Simulation summary

## La10Ge3Sb3 (P-62m)
r²SCAN results
Sb quadrupolar coupling constant CQ (absolute value): 84.3 MHz
highest Sb NQR frequency: 24.8 MHz

## Sr2LaCu3O6 (P4/mmm)
r²SCAN+U results
La quadrupolar coupling constant CQ (absolute value): 71.7 MHz
highest La NQR frequency: 15.4 MHz